Simulation summary

DFT-PBE run on Ti2LaNaO6(100) slab (space group No. 121), 8.2 Å film finished: surface energy = 0.87 J/m2
WC run on chalcopyrite SnZnAs2(110) slab, 8.3 Å film (remark: doubtful: it includes the strain energy of another functional's geometry) finished: surface energy = 0.64 J/m2
DFT-r2SCAN run on AlInP2(11-20) slab (space group No. 156), 10.0 Å film finished: surface energy = 0.73 J/m2
MACE-MPA-0 (machine-learned potential) run on beta-Y2Si2O7 (space group C2/m), (110) surface, 5.4 Å film finished: surface energy = 1.11 J/m2